Formula & Space group & Theory & Calculated band-gap energy [eV] \\
\hline
KSb2Se4 & P-1 & HSE06 hybrid DFT & 1.61 \\